Calculated properties

Calculations on monoclinic Sn2TeSe6 in C2/m with r2SCAN+rVV10 yield a lattice constant a of 16.68 Å, a lattice parameter b of 3.869 Å, a c of 7.739 Å, a calculated density of 5.726 g/cm3, a ⟨dNN⟩ of 2.727 Å and a β (conventional cell) of 103.0 °.
With rMS-RPBEl, we obtain for tetragonal Ti3Co2Cu in P4/mmm a density of states N(E) averaged over approximately EF ± 0.2 eV of 1.182 states/eV per atom.
Calculations on tetragonal MgVRh4Ga2 in P4/mmm with r2SCAN+SOC yield a total magnetic moment per atom of 0.14 μB per atom.
Calculations on orthorhombic Au2SiSe3 in Cmc2_1 with PET-OMAD-S (machine-learned potential) yield a cell volume per atom of 24.7 Å3/atom.